VAu in P4/nmm
functional: TM
net magnetic moment: 0.39 μB/atom

Sr$_{2}$Na$_{2}$NiO$_{2}$Se$_{2}$ in I4/mmm
functional: AM05
net magnetic moment: 0.09 μB/atom

EuP2O4I in P4/mmm, #123
functional: DFT (PBEsol)
net magnetic moment: 0.79 μB/atom

α-oxygen in C2/m, pressurized to 1.5 GPa
functional: sX-LDA
net magnetic moment: 1.00 μB/atom

Ti$_{3}$PdAg$_{2}$ in P4/mmm
functional: r2SCAN+SOC
net magnetic moment: 0.50 μB/atom

CaMnSi$_{2}$O$_{6}$ in R-3, -3% strain along [11-20], no Poisson relaxation
functional: DFT (PBEsol)
net magnetic moment: 0.50 μB/atom

CrCuTe$_{4}$ in P2/m, lattice parameters set to CrAuTe$_{4}$ values
functional: optPBE-vdW
net magnetic moment: 0.46 μB/atom

PdNi$_{2}$Al in P4/mmm, pressurized to 2.5 GPa
functional: v2-sregTM
net magnetic moment: 0.19 μB/atom

Fe$_{3}$InSn$_{2}$ in P6/mmm
functional: rev-vdW-DF2
remark: not the ground state
net magnetic moment: 0.85 μB/atom

Zn$_{2}$VO$_{4}$ in Fd-3m
functional: AM05
net magnetic moment: 0.14 μB/atom

MnNi5Sn2N2 in I4/mmm
functional: DFT (PBEsol)
net magnetic moment: 0.26 μB/atom

KCoO$_{2}$ in P4/nmm, under biaxial strain of -1% in the (001) plane
functional: LDA+U
remark: not the ground state
net magnetic moment: 1.00 μB/atom

Ti$_{2}$AgIn in P4/mmm
functional: MS-PBEl
net magnetic moment: 0.58 μB/atom

Mn$_{5}$Pt in Cmmm
functional: TM
net magnetic moment: 0.75 μB/atom

ReFe4 in I4/mmm
functional: DFT (PBEsol)
net magnetic moment: 1.76 μB/atom

Ru$_{2}$CoPtNi$_{2}$Al$_{6}$ in I4mm
functional: SOGGA11
net magnetic moment: 0.03 μB/atom

NdHI$_{2}$ in P6$_{3}$/mmc, +2.25% [11-20]/[0001] shear strain
functional: r2SCANh
net magnetic moment: 0.75 μB/atom

Gd$_{5}$YAg$_{4}$Al$_{2}$ in I4/mmm
functional: hybrid DFT (HSE06)
net magnetic moment: 3.04 μB/atom

Mn$_{2}$FeB$_{2}$ in Cmmm
functional: r2SCAN+rVV10
net magnetic moment: 1.33 μB/atom

NiPtF$_{6}$ in R-3
functional: r2SCAN+rVV10
net magnetic moment: 0.25 μB/atom
lab value: saturation moment per atom 0.136 μB (LiSbF6 type, 4.2 K, magnetization vs 1/H)

VSeBr in P2$_{1}$/m
functional: SOGGA11-X
net magnetic moment: 0.67 μB/atom

AuNi$_{3}$ in Pm-3m
functional: HISS
net magnetic moment: 0.64 μB/atom
lab value: Ni0.75Au0.25 (alloy, Fm-3m): saturation moment per atom 0.32 μB (quenched solid solution, from saturation magnetisation extrapolated to 0 K)

NiZrF6 in R-3
functional: EV93
net magnetic moment: 0.25 μB/atom

YTiAu$_{2}$Ge$_{2}$ in P3m1, lattice parameters set to YScAu$_{2}$Ge$_{2}$ values
functional: DFT (PBEsol)
net magnetic moment: 0.17 μB/atom